## Cd in place of Al at the 180° domain wall on (10-10) in wurtzite AlN, the zigzag inversion boundary IDB*, charge -1, one defect per 93 Å² of wall
r2SCAN+rVV10 results
shortest bond of Cd (at its best place at the wall): 2.15 Å
Bader charge of Cd (at its best place at the wall): 0.96 e
shortest bond of Cd (in its preferred domain): 2.16 Å
Bader charge of Cd (in its preferred domain): 0.96 e

## second intermediate in the aqueous oxidation of the In-As bond of In(OH)2(H2O)-AsH2 (a cluster model of InAs) by H2O2 with H3O⁺, 3 further explicit waters, etchant at 1 mol/L, its parts already together, multistep oxidation; at this point: with the bond whole and no new group other than water on the metal after the oxidant has split
ωB97M-V/SMD//B3LYP-D4 results
In-As Wiberg bond order (bond to the leaving group): 0.60
intrinsic atomic orbital charge on the central In: 1.45 e
intrinsic atomic orbital charge on the leaving As: 0.79 e

## isolated iridium atom on a free-standing hexagonal BN monolayer with a single nitrogen vacancy, where it lands from below
r2SCAN+rVV10 results
Bader charge of Ir: -1.16 e
Hirshfeld moment of Ir: 0.00 μB
net spin moment: 0 μB
shortest Ir-B distance: 1.96 Å

## HfO2 in the tetragonal P42/nmc phase with 3.12% gadolinium and 3.12% niobium substitution on the cation sublattice, stress-free, one quasi-random Hf30GdNbO64 cell
r2SCAN+rVV10 results
effective coordination number of Gd: 7.7
mean bond length of Gd: 2.324 Å
effective coordination number of Hf: 6.6
mean bond length of Hf: 2.137 Å
effective coordination number of Nb: 4.2
mean bond length of Nb: 1.916 Å

## CO* dissociation to C* and O* on RuAl(100) terminated by Al
optB88-vdW//rev-vdW-DF2 results
remark: not checked against measurements
reaction energy (each species adsorbed separately): -0.59 eV

## Ti in place of one Pt atom 2.3 Å below the Pt(111) surface
rev-vdW-DF2 results
remark: this method missed its lab check on pure metals
substitution energy (Ti taken from solid Ti, Pt returned to solid Pt): -4.23 eV
segregation energy (from the like site 4.6 Å deep, negative if this site is favored): -0.24 eV

## SiI2 on Mo(111)
RPBE//rev-vdW-DF2 results
remark: the same calculation in rev-vdW-DF2 missed its lab check
adsorption energy (negative if bound): -3.11 eV
formation energy (against HI(g), SiH4(g) and H2(g)): -3.14 eV

## stack of α-In2Se3-type Ga2Se3 (fourfold side up), α-In2Se3-type Ga2Se3 (fourfold side up) and α-In2Se3-type Ga2Se3 (fourfold side down) (bottom to top) in AcBbA BaCcB CaAbC stacking, sites lettered from the bottom, anions in capitals
DFT (LDA) results
remark: not checked against measurements; rough, as the gap is nearly or fully closed
mean electrostatic potential at layer 2's atoms minus layer 1's (from the bottom): 872.3 mV
mean electrostatic potential at layer 3's atoms minus layer 2's (from the bottom): -121.0 mV

## gas-phase dissociative electron attachment e⁻ + PtMe3 → PtMe2 + CH3⁻
CCSD(T)//ωB97X-D3(BJ) results
remark: not checked against measurements
thermochemical threshold energy at 0 K: 1.14 eV

## Σ25 (534)[11-2] symmetric tilt grain boundary in fcc Al
DFT (r2SCAN) results
remark: this method missed its lab check
grain boundary energy: 0.608 J/m²
excess volume per area: 0.40 Å

## amorphous SiO2 with a surface OH density of 4.1 nm⁻², band of the bend of OH bonded to Si (mixed with the Si-O stretch of OH bonded to Si; motion of the slab's own bonds; one mode per cell) at the reacting site before the step O-H* + SiMe3(OEt) → O-SiMe3* + EtOH, 1.5 nm² cell
r2SCAN+rVV10 results
remark: one small patch, and a learned potential made the glass; less sure, as it couples to atoms that were held
share of the named motion in the band: 60 %

## amorphous Ta2O5 with 4.7 OH per nm², MoCl5 adsorbed on a full inhibitor layer of acetic acid (bound by AcOH + OH* → C2H3O2* + H2O; 3.9 per nm²), 1.27 nm² cell
rev-vdW-DF2//r2SCAN+rVV10 results
remark: not checked against measurements; one patch of a glass that a learned potential made; the slab has a lower form
molecular adsorption energy (negative if bound): -1.26 eV

## H_i defect in amorphous In-Ga-Zn oxide, cation ratio In:Ga:Zn = 2:1:2, Fermi level at the conduction band minimum, against ½H2
hybrid DFT (HSE06) results
remark: a learned potential made the glass; not checked against measurements; some of its traps are shallow in r2SCAN, and may ionise in a larger cell
standard deviation over sites of the formation energy (charge -1): 0.39 eV

## a-InGaZnO4 at a low density of 4.75 g/cm³, O atom (bonded to 2 In and 2 Zn at 2.00 to 2.15 Å), defect-free, quenched sample 6
DFT (r2SCAN) results
remark: such values missed their lab check; a learned potential made the glass
quadrupole coupling C_Q of ¹⁷O: -2.79 MHz
field-gradient asymmetry η: 0.60

## polar orthorhombic ZrO2 doped with 6.25% Sc (cation-site basis) with both compensating (1.56%) and uncompensated (1.56%) vacancies on the O sites, stress-free, one quasi-random Zr30Sc2O62 cell
DFT (r2SCAN) results
remark: not checked against measurements
lattice constant a: 5.270 Å
lattice constant b: 5.068 Å
lattice constant c: 5.101 Å

## organosilicate glass (SiCOH) with CH3/Si = 2/3 (Si27C18O45H54 model), one H2O molecule, at one cell's lowest site, centred 2.63 Å from the nearest atom of the undisturbed glass, closest contact H to O 2.05 Å, at rest
r2SCAN+rVV10 results
remark: the glass is a bond-switching model
harmonic wavenumber of the guest with the glass held still (highest mode): 3770 cm-1
harmonic wavenumber of the guest with the glass held still (2nd highest mode): 3690 cm-1
harmonic wavenumber of the guest with the glass held still (3rd highest mode): 1640 cm-1
harmonic wavenumber of the guest with the glass held still (4th highest mode): 480 cm-1
harmonic wavenumber of the guest with the glass held still (5th highest mode): 440 cm-1
harmonic wavenumber of the guest with the glass held still (6th highest mode): 350 cm-1